DFT-HSE06 run on regular Si-Si bond with added H near the interface of SiO2 on Si(001), a-SiO2 side of interface 2, d = 0.2 Å (remark: one site in one model; the passivant doesn't stay bonded at the defect; the defect moves or rebonds away from this site; this method missed its lab check) finished: ε(+1/-1) − E_VBM, Si = 0.81 eV
TASK run on H interstitial near the interfaces of HfO2 on SiO2 on Si(001), 6.5 Å deep in the Si from interface 1, upper Si(001) surface facing SiO2, bonds to 2 Si at charge +1 vs. 1 Si at charge -1 (remark: one site in one model; a metastable level in HSE06; the same calculation in HSE06 missed its lab check) finished: ε(0/-1) − E_VBM, Si = 0.61 eV
HISS run on interstitial H near the interface of Si3N4 on Si(001), 2.1 Å into the Si from interface 1, bonded to 1 Si at charge +1, bonded to 1 Si at charge -1 (remark: one site in one model; its depth differs with its charge; the same calculation in HSE06 missed its lab check) finished: ε(+1/0) − E_VBM, Si = 0.75 eV
DFT-HSE06 run on a Si vacancy near the interface of Si4O5N2 on Si(001), 1.8 Å into the Si from interface 2, at a site bonded to 4 Si (remark: one site in one model; one charge is only metastable; includes a wider rearrangement of the stack; not converged with the cell's size; this method missed its lab check) finished: ε(+2/+1) − E_VBM, Si = -0.13 eV, separation of the Si conduction-band bottom from the +2/+1 charge-state transition level, E_CBM − ε = 1.26 eV, +2/+1 CTL referenced to the VBM of amorphous Si4O5N2 = 2.07 eV, energy from the +2/+1 transition level up to the amorphous Si4O5N2 CBM = 3.93 eV, ε(+1/0) − E_VBM, Si = -0.17 eV, separation of the Si conduction-band bottom from the +1/0 charge-state transition level, E_CBM − ε = 1.30 eV